Formula	Symmetry	System	Method	Remark	Result
substitutional Mo on the Si site near the interface of amorphous SiO₂ on monolayer MoS₂	-	at a depth of 3.1 Å in amorphous SiO₂ from interface 2, 4-fold coordinated by O	HISS	one site in one model; shallow levels aren't counted; includes a wider rearrangement of the stack	stable charge with the Fermi level at the VBM of monolayer MoS2 1 e; stable charge with the Fermi level at the CBM of monolayer MoS2 0.00 e
initially bare 4H-SiC(11-20), after adsorbing 3.7 Cl per nm²	-	removal of one surface atom as SiCl(g), 1.07 nm² cell	HSE06//r2SCAN+rVV10	not checked against measurements; an upper bound	removal energy (at the easiest site found, with any ligands taken from the surface) 4.94 eV
the reaction Rh(acac)(CO)2(g) + 1/2 CH3OH(g) → Rh(s) + Hacac(g) + 1/2 HCHO(g) + 2 CO(g)	-	Hacac: acetylacetone (enol), acac: acetylacetonate	r2SCAN+rVV10//rev-vdW-DF2	this method missed its lab check, putting depositions too far uphill	electronic reaction energy 1.85 eV; reaction free energy with each gas at 1 bar (200 °C) 0.28 eV; reaction free energy with each gas at 1 bar (300 °C) -0.01 eV; reaction free energy with each gas at 1 bar (400 °C) -0.29 eV
cubic Cu (copper)	Fm-3m	P atom adsorption on the (111) surface, (1×1) (332) vicinal, B step (close-packed, triangular microfacet), w = 11.7 Å, P in a step fcc-hollow site (1 terrace + 2 step-edge Cu neighbours), P spacing along the step 7.6 Å	PBEsol	-	height above the unrelaxed step edge 1.47 Å; offset from the unrelaxed step edge towards the lower terrace -0.77 Å; shortest P-Cu distance 2.18 Å
hydrogen interstitial near the interface between orthorhombic Hf₀.₅Zr₀.₅O₂(100) and amorphous Al₂O₃	-	host a-Al₂O₃, depth from interface 2: 2.1 Å, bonded neighbors: 1 O at q = +1, 1 Al at q = -1	HISS	one site in one model; shallow levels aren't counted	stable charge with the Fermi level at the VBM of orthorhombic Hf0.5Zr0.5O2 1 e; stable charge with the Fermi level at the CBM of orthorhombic Hf0.5Zr0.5O2 -1 e
fluorine-passivated anatase TiO₂(101), 5.2 terminal + 5.2 bridging F per nm²	-	N atom (bonded to 2 C, and to Ti of the surface) of intact adsorbed pyridine, surface concentration Γ = 0.86 nm⁻²	r2SCAN on r2SCAN+rVV10 geometries	-	Bader charge of N (ground state) -1.33 e; Bader charge of N (with the core hole, counting its charge) -1.21 e; adsorbate's gain of Bader electrons with the core hole (which overstates the charge transfer) 0.21
gas-phase reaction EtCpRh(CO)2 + CH₃CH₂OH → Rh(CH₃CH₂O)(CO)₂ + EtCpH	-	EtCpH: 1-ethylcyclopentadiene	r2SCAN-D4//ωB97X-D3(BJ)	the same calculation in ωB97M-V missed its lab check on activation energies; the saddle lies below the separated products	activation enthalpy at 298 K (from separated reactants, singlet path) 71.0 kJ/mol
reaction Mo(C₆H₆)₂* → Mo(C₆H₆)* + C₆H₆* on Si-terminated tetragonal MoSi₂(112) precovered with 4.8 H per nm²	-	cell cross-section 1.65 nm^2	rev-vdW-DF2	this method missed its lab check on clean surfaces' barriers; the path may rise further; only an estimate, as no saddle converged	activation barrier from the adsorbed reactant 1.95 eV; energy of the transition state relative to the gas-phase reactant 0.85 eV
P-4m2 Si₃Ge with 3.8×10²⁰ Sb atoms/cm³ occupying 1.04% of the Si positions	-	ordered alloy, charge-neutral dopants repeated periodically, Si_2Ge_2-coordinated site, cell at the pristine-host r2SCAN lattice, site symmetry mm2 (C2v), spin-orbit omitted	r2SCAN	not checked against measurements; another form is close in energy, and other methods may prefer it	dopant scattering potential for electrons (rms matrix element times cell volume, between states 0.57 Å⁻¹ apart and 0.21 eV from the band edge) 4 eV Å³
amorphous Ga-Zn oxide (Ga:Zn = 5:1)	-	O atom (bonded to 2 Ga; to 2 Ga and 1 Zn without the defect; 1.68 Å from the defect) at interstitial H (charge -1; as a hydroxyl; nearest metals Zn at 2.2 Å, Ga at 2.6 Å, Ga at 2.7 Å, Ga at 2.8 Å and Ga at 2.9 Å)	r2SCAN	such values missed their lab check; a learned potential made the glass; metals trap two of the electrons; includes a lasting rearrangement of the glass	quadrupole coupling C_Q of ¹⁷O -4.42 MHz; field-gradient asymmetry η 0.73
α-Al2O3	R-3c	Y on Al's site next to Zr on Al's site, charge 0, spin 1/2, about C3 symmetry, nucleus: Al with 6 O at 1.82 to 1.99 Å, 2.91 Å from the atom with the most spin, mean of 3 alike	r2SCAN on HSE06 geometries	-	quadrupole coupling eQVzz/h of ²⁷Al 3.48 MHz; net spin on the atom (in its Voronoi cell) 0.002 electrons
gaseous Zn(iPr)2	-	name: diisopropylzinc	G0W0@ωB97X-D3(BJ)//ωB97X-D3(BJ)	not checked against measurements	binding energy of occupied level 2 (counted from the highest, with levels of like energy grouped) 10.2 eV; binding energy of occupied level 3 (counted from the highest, with levels of like energy grouped) 11.8 eV; binding energy of occupied level 4 (counted from the highest, with levels of like energy grouped) 13.4 eV; binding energy of occupied level 5 (counted from the highest, with levels of like energy grouped) 13.8 eV; binding energy of occupied level 6 (counted from the highest, with levels of like energy grouped) 13.8 eV; binding energy of occupied level 7 (counted from the highest, with levels of like energy grouped) 14.7 eV
diamond-cubic Ge	Fd-3m	Cd on Ge's site, at the measured lattice, charge -1, spin 1/2, about Cs symmetry, nucleus: Ge with 4 Ge at 2.43 to 2.46 Å, 6.28 Å from the atom with the most spin	HSE06	probably depends on the cell's size; sensitive to the k-mesh	net spin on the atom (in its Voronoi cell) 0.015 electrons; net s spin on the atom (in its PAW sphere) 0.001 electrons; net p spin on the atom (in its PAW sphere) 0.009 electrons
the aqueous cleavage of the Ge-Ge bond of Ge(OH)-Ge at a corner of a ten-atom cage cut from germanium and capped with H, as on a (111) face (a cluster model of germanium) by F⁻	-	3 further explicit waters, etchant at 1 mol/L, direct path with no adduct	LC-ωPBE-D3(BJ)/SMD//B3LYP-D4	this method missed its lab check	Gibbs energy of the reactant complex relative to the separated reactants (25 °C) 28.7 kJ/mol; Gibbs energy of the intermediate relative to the separated reactants (with the bond broken and a new group on the center, 25 °C) 130.5 kJ/mol; Gibbs energy of the second transition state relative to the separated reactants (H transfer, 25 °C) 158.5 kJ/mol; Gibbs energy of the product complex relative to the separated reactants (25 °C) 69.8 kJ/mol
monoclinic ZrO2	P21/c	Al on Zr's site next to Ga on Zr's site, in its lowest form at each charge	HSE06	not checked against measurements	change in formation energy at a hydrostatic volume change of -1.5% (charge 0) -81 meV; change in formation energy at a hydrostatic volume change of +1.5% (charge 0) 78 meV; change in formation energy at -2% biaxial strain in the (001) plane (charge 0) -562 meV; change in formation energy at +2% biaxial strain in the (001) plane (charge 0) 310 meV; change in formation energy at -1% strain under uniaxial stress along [100] (charge 0) -74 meV; change in formation energy at +1% strain under uniaxial stress along [100] (charge 0) 67 meV
monoclinic gallia	-	technetium-for-gallium substitution, charge +2, spin 1, on the Ga site with 6 O at a mean 2.00 Å, about C1 symmetry, nucleus: Tc with 6 O at 1.84 to 2.05 Å, part of the defect and with the most spin	DD-PBE0 on HSE06 geometries	transition-metal guests' couplings missed their lab check; the orbital term is left out, and may be large	isotropic ⁹⁹Tc hyperfine coupling a -349 MHz; axial ⁹⁹Tc hyperfine coupling b (A∥ = a + 2b) 65.7 MHz